Calculated properties

| Crystal | System | Theory | Remark | Shortest H_ads–Hf_surf bond distance [Å] | Maximum change in Si–H bond length upon adsorption [Å] | Maximum change in Si–N bond length upon adsorption [Å] | Maximum change in C–N bond length upon adsorption [Å] |
|---|---|---|---|---|---|---|---|
| SiH$_{3}$(NiPr$_{2}$) on fluorinated monoclinic HfO$_{2}$(-111) with 18.3 F/nm² | molecular adsorbate, areal density 0.76 nm⁻² | r2SCAN+rVV10 | the surface is metastable, as it has a lower form; a bond of the surface opens | 2.15 | 0.063 | -0.030 | 0.011 |